DFT results

| compound | space group | case | functional | result |
|---|---|---|---|---|
| trigonal Sn3Pb3Si2 | P3m1 | (0001) in-plane biaxial strain of +0.5% | SCAN | density of states within about 0.2 eV of the Fermi level 0.195 states/eV per atom |
| tetragonal BSi2Bi | I-42d | - | PBEsol+D3 | density of states within about 0.2 eV of the Fermi level 0.148 states/eV per atom |
| orthorhombic Sr2MnO3 | Immm | under uniaxial strain of +0.5% in the [010] direction | LDA | density of states within about 0.2 eV of the Fermi level 0.196 states/eV per atom; spin polarisation near the Fermi level -29.59 %; largest spin moment on one atom 3.112 μB |
| monoclinic molybdenum diarsenide | C2/m | shear strain of +2.25% between the [001] and [010] directions | HSE06 | density of states within about 0.2 eV of the Fermi level 0.166 states/eV per atom; energy relative to the unstrained cell 1.847 meV/atom; shear stress 1.576 GPa |